DFT results

orthorhombic ScCaNaBr<sub>6</sub> (Fdd2), metal: Na / r2SCAN+rVV10 / cathodic limit vs. Na: 1.21 V / Na capacity of the first reduction step: 23 mAh/g / anodic limit vs. Na: 3.60 V / theoretical Na capacity of the first oxidation plateau: 46 mAh/g